La₂NiIrO₆ (P1̄, No. 2) / r2SCAN / Neel temperature: 59 K / mean field temperature: 95 K / Curie Weiss temperature: 8.3 K / magnon bandwidth: 71 meV / fastest magnon speed: 8.0 km/s / slowest magnon speed: 3.7 km/s
ordered Hg₀.₅Zn₀.₅S (I4̄2d, No. 122) / r2SCAN / hole polaron mass: 0.78 m_e
ordered Ni₃Ga₀.₂Al₀.₈ (P4/mmm, No. 123) / r2SCAN with spin–orbit coupling / magnetic anisotropy constant: 0.0040 MJ/m³ / magnetic anisotropy energy: 0.0004 meV per magnetic atom
Cu₂HgSiS₄ (Pmn2₁, No. 31) / r2SCAN / quadrupole coupling size (Hg): 69.9 MHz / highest NQR line (Hg): 36.4 MHz / field gradient's asymmetry (Si): 0.42
Sr₂PtAlO₆ (R3̄m, No. 166) / r2SCAN / Curie Weiss temperature: 190 K
HgZnGeS₄ (I4̄, No. 82) / r2SCAN / field gradient Vzz (Hg): -8.73 ×10²¹ V/m² / field gradient's asymmetry (Hg): 0.00 / quadrupole coupling size (Hg): 81.7 MHz / highest NQR line (Hg): 40.8 MHz
Ca₂SnIrO₆ (P2₁/c, No. 14) / r2SCAN / field gradient Vzz (Ir): -28.9 ×10²¹ V/m² / field gradient's asymmetry (Ir): 0.61 / quadrupole coupling size (Ir): 571 MHz / highest NQR line (Ir): 303 MHz
SrCuSb (P6₃/mmc, No. 194), n-type conduction / r2SCAN with spin–orbit coupling (remark: The undoped crystal's own electrons and holes change the coefficient by 10 μV/K or more up to 10²⁰ per cm³ at 300 K, up to 10²⁰ at 600 K and up to 10²¹ at 900 K, and the second set's often at heavier doping and lower temperature too. Those values, of which some even have their sign reversed, hang on the overlap, and on giving electrons and holes the same relaxation time. r2SCAN can close a real gap. HSE06 gives these bands a gap of 0.23 eV) / Seebeck coefficient at 900 K (doping 1e+19 per cm³): 8 μV/K
Zn(0001) on SrO-ended SrTiO3(001) (cubic perovskite structure) / r2SCAN+rVV10 (remark: this method failed a lab check: a work of adhesion's change between two substrates) / contact angle: 86 degrees
SrTiO₃ (strontium titanium trioxide) (Imma, No. 74), titanium-on-strontium antisite defect / r2SCAN with HSE06 band edges (remark: further charges may be stable; By its imaginary polar vibration the perfect crystal would distort at 0 K, and these numbers are for the undistorted form) / classical barrier to nonradiative capture (hole capture at charge +1): 1.10 eV
FeIrAl₂ (P4/mmm, No. 123) / r2SCAN with spin–orbit coupling / orbital moments (spins along c, Fe): 0.055 μB / orbital moments (spins along a, Fe): 0.028 μB / orbital moments (spins along a, Ir): 0.034 μB
V₂O₃(SeO₃)₂ (P2₁/c, No. 14), substitutional manganese impurity at the vanadium site, 4e (0.04, 0.17, 0.43) / r2SCAN+rVV10 with HSE06 band edges (remark: further charges may be stable) / transition level above valence band (+1/0): 1.02 eV / transition level below conduction band (+1/0): 2.28 eV
Ba₄Zn₃F₁₄ (P6̄2m, No. 189) / r2SCAN / largest Pockels coefficient: 0.06 pm/V / largest n3r: 0.24 pm/V
LaFeCoSi₂ (I4̄m2, No. 119) / r2SCAN / fastest magnon speed: 39 km/s
TiSn₃O₈ (Immm, No. 71), titanium self-interstitial / r2SCAN with HSE06 band edges (remark: further charges may be stable) / classical barrier to nonradiative capture (hole capture at charge +3): 0.33 eV
IrSe₂ (iridium(IV) selenide) (Pnma, No. 62), p-type carriers / r2SCAN with spin–orbit coupling (remark: The undoped crystal's own electrons and holes change the coefficient by 10 μV/K or more up to 10²¹ per cm³ at 300 K, up to 10²¹ at 600 K and up to 10²¹ at 900 K, and the second set's often at heavier doping and lower temperature too. Those values hang on the overlap, and on giving electrons and holes the same relaxation time. r2SCAN can close a real gap) / highest power factor over relaxation time (300 K): 4.9 ×10¹⁰ W/(m K² s) / highest power factor over relaxation time (600 K): 8.9 ×10¹⁰ W/(m K² s)